Computed values

| formula | symmetry | functional | result |
|---|---|---|---|
| LuAg4 | I4/m | DFT (r2SCAN) | states at the Fermi level 0.32 per eV per atom |
| Tl2CuAuCl6 | I4/mmm | r²SCAN shifted to the HSE06 gap + SOC | onset of direct absorption at 10 per μm 0.64 eV; efficiency of an ideal solar cell 0.5 μm thick by direct absorption 13.8 % |
| BiCu3O2(SeO3)2Br | Pmmn | r²SCAN+rVV10 shifted to the HSE06 gap | refractive index at 589 nm (along a) 2.16; refractive index at 589 nm (along b) 2.15; refractive index at 589 nm (along c) 2.06 |
| LiErGe | P-62m | DFT (r2SCAN) | colour CIELAB (L*) 76; colour CIELAB (a*) 3; colour CIELAB (b*) -4; colour CIELAB (C*) 5 |